Simulation summary

Crystal; Space group; System; Functional; Remark; Result
Ga₃N₂P(100) surface; C2; 5.1 Å film; HSE06 hybrid DFT; -; ionization potential 6.18 eV
Mg₃WO₆ (magnesium tungsten oxide); P2₁/c; (010) slab, 10.6 Å film; HSE06 hybrid DFT; -; calculated direct band gap 4.383 eV
Pt2Ag5; C2/m; -; r2SCAN meta-GGA; -; minimum atomic pair distance r_min 2.776 angstrom
NaGeBiTe₃; Cm; -; r2SCAN meta-GGA; -; volume per atom 31.0 Å³ per atom
GaAl₅Sb₆ (gallium aluminum antimonide); R3; mercury-on-gallium substitution (Hg_Ga), 1 in 4; r2SCAN meta-GGA; -; "cell length a 7.545 angstrom; cell parameter along the c axis 21.57 angstrom; average nearest-neighbor distance at the 4-coordinate dopant site 2.777 angstrom; relative variation of the volume per atom 0.599 %"
Co₄N (tetracobalt nitride); Pm3̄m; antimony-on-cobalt substitution (Sb_Co) (12-fold site), 1 in 28; HSE06 hybrid DFT; -; "total magnetic moment per cell 47.52 μ_B; maximum site-projected spin moment 2.275 μ_B"
KAgF₃ (potassium trifluoroargentate(II)); Pnma; -; HSE06 hybrid DFT; doubtful: it includes the strain energy of another functional's geometry; E_form -1.80 eV per atom
Ca₂RhAgN (calcium rhodium silver nitride); P4/mmm; -; r2SCAN+SOC; -; near-Fermi-level density of states (DOS, window half-width ≈ 0.4 eV) 0.368 states/eV per atom
TaNb₄VC₃ (tantalum niobium vanadium carbide); P3m1; silicon-on-carbon substitution (Si_C) (next to 3 Nb and 3 V), 1 in 12; r2SCAN meta-GGA; -; "cell length a 3.128 angstrom; cell parameter along the c axis 14.71 angstrom; average nearest-neighbor distance at the 6-coordinate dopant site 2.337 angstrom; relative variation of the volume per atom 2.171 %"
NbSi; P213; Ta substituting for Nb, 1 in 16; WC; -; near-Fermi-level density of states (DOS, window half-width ≈ 0.4 eV) 0.508 states/eV per atom
CuGaGe₃ (copper gallium germanide); P3₁21; -; PET-OMat-S (machine-learned potential); -; E_form 0.12 eV per atom
ZrAuGa intermetallic; P6₃mc; (112̄0) slab, 6.5 Å film; HSE03; -; electron work function 4.55 eV
Rb2NaAs; P63/mmc; -; HSE06 hybrid DFT; -; "calculated largest gap near E_F 0.644 eV; calculated gap between the highest occupied and lowest unoccupied levels 0.644 eV"
HfPt7; I4/mmm; (100) surface, 5.9 Å film; r2SCAN meta-GGA; -; calculated band-gap energy 0.00 eV
Zr₃PdNiCuAl₃; P6̄; neutral zirconium vacancy (V_Zr), 27-atom cell; r2SCAN meta-GGA; -; near-Fermi-level density of states (DOS, window half-width ≈ 0.4 eV) 0.636 states/eV per atom
Sc₃Se₂S₂; C2/m; -; r2SCAN-L; -; near-Fermi-level density of states (DOS, window half-width ≈ 0.2 eV) 0.315 states/eV per atom
Cu₂TeCl₆; R3̄; two-dimensional structure, 2 layers; mBEEF; -; calculated direct band gap 1.845 eV
Mn3Co2Pt3Ni4; P4mm; -; PET-OMat-S (machine-learned potential); -; "c44 119.7 GPa; Poisson's ratio ν_H in the Hill approximation 0.244"
Cs₂Zn₃S₄ (cesium zinc sulfide); Ibam; gallium-on-zinc substitution (Ga_Zn) (site 2 of 2), 1 in 12; DD-r2SCANH; -; "calculated largest gap near E_F 2.146 eV; calculated gap between the highest occupied and lowest unoccupied levels 1.786 eV; total magnetic moment per cell 1 μ_B; maximum site-projected spin moment 0.284 μ_B"
Sc3PdO; Cmcm; -; HSE06 hybrid DFT; -; near-Fermi-level density of states (DOS, window half-width ≈ 0.4 eV) 0.567 states/eV per atom
Hf₂TaSn₂Se₁₀ (hafnium tantalum tin selenide); C2/m; two-dimensional structure, 2 layers; r2SCAN+D3(BJ); doubtful: the cells may differ in a second way, such as a distortion that only some of them made, so their differences needn't come from the stated change; near-Fermi-level density of states (DOS, window half-width ≈ 0.2 eV) 0.114 states/eV per atom
LiBaAlF₆ (lithium barium aluminum fluoride); P312; neutral fluorine vacancy (V_F), 27-atom cell; HSE06 hybrid DFT; -; "calculated largest gap near E_F 6.240 eV; calculated gap between the highest occupied and lowest unoccupied levels 1.541 eV; total magnetic moment per cell 1 μ_B; maximum site-projected spin moment 0.042 μ_B"
Hf₃S₂SeTe₃; Cm; neutral tellurium-on-sulfur antisite (Te_S) (site 2 of 2), 27-atom cell, from the pure elements; r2SCAN meta-GGA; doubtful: it includes the strain energy of another functional's geometry; defect formation energy 1.31 eV
Ti₅As₂S; Pbam; -; PET-MAD-S 1.6 (machine-learned potential); -; E_form -1.12 eV per atom